{"formula": "Bi₂Pd₂Sr", "sg": "C2/m, #12", "xc": "r²SCAN+rVV10", "worst-axis ρ0λ [×10⁻¹⁶ Ω m²]": 19.4}
{"formula": "InLa₄Ni", "sg": "P2₁/m, #11", "xc": "DFT-r2SCAN", "worst-axis ρ0λ [×10⁻¹⁶ Ω m²]": 36.8, "transport spin polarization Pt [%]": 2}
{"formula": "Co₂MoPt", "sg": "I-4m2, #119", "xc": "DFT-r2SCAN", "worst-axis ρ0λ [×10⁻¹⁶ Ω m²]": 20.0, "transport spin polarization Pt [%]": -6}
{"formula": "AuIn₄PdSr₂", "sg": "Amm2, #38", "xc": "DFT-r2SCAN", "worst-axis ρ0λ [×10⁻¹⁶ Ω m²]": 22.2}
{"formula": "Ag₄Nd₃Sn₄", "sg": "Immm, #71", "xc": "DFT-r2SCAN", "worst-axis ρ0λ [×10⁻¹⁶ Ω m²]": 68.1}
{"formula": "hcp palladium", "xc": "DFT-r2SCAN", "worst-axis ρ0λ [×10⁻¹⁶ Ω m²]": 6.30, "transport spin polarization Pt [%]": -12}
{"formula": "AlCa₂Ir₂", "sg": "C2/c, #15", "xc": "DFT-r2SCAN", "worst-axis ρ0λ [×10⁻¹⁶ Ω m²]": 29.9}
{"formula": "Ca₃Hf₃N₈Ta", "sg": "R-3m, #166", "xc": "DFT-r2SCAN", "worst-axis ρ0λ [×10⁻¹⁶ Ω m²]": 68.2, "transport spin polarization Pt [%]": -63}
{"formula": "BBr₃Cl₂Sc₄", "sg": "C2/m, #12", "xc": "DFT-r2SCAN", "worst-axis ρ0λ [×10⁻¹⁶ Ω m²]": 295}
{"formula": "Mg₇Sr₃Zn₂", "sg": "R-3m, #166", "xc": "DFT-r2SCAN", "worst-axis ρ0λ [×10⁻¹⁶ Ω m²]": 19.8}
{"formula": "BCMn₂Zr", "sg": "Cmcm, #63", "xc": "DFT-r2SCAN", "worst-axis ρ0λ [×10⁻¹⁶ Ω m²]": 52.5}
{"formula": "TaNb4C4", "sg": "I4/m", "xc": "DFT-r2SCAN", "worst-axis ρ0λ [×10⁻¹⁶ Ω m²]": 16.9}
{"formula": "Ca3Rh2Zn3", "sg": "Cmcm", "xc": "DFT-r2SCAN", "worst-axis ρ0λ [×10⁻¹⁶ Ω m²]": 36.5}
{"formula": "CaY2Zn2", "sg": "P4/mbm", "xc": "DFT-r2SCAN", "worst-axis ρ0λ [×10⁻¹⁶ Ω m²]": 41.3}
{"formula": "Ca₂InNi₂", "sg": "Cmmm, #65", "xc": "DFT-r2SCAN", "worst-axis ρ0λ [×10⁻¹⁶ Ω m²]": 15.6, "transport spin polarization Pt [%]": 12}
{"formula": "As₂CoMn₃", "sg": "P-4m2, #115", "xc": "DFT-r2SCAN", "worst-axis ρ0λ [×10⁻¹⁶ Ω m²]": 222}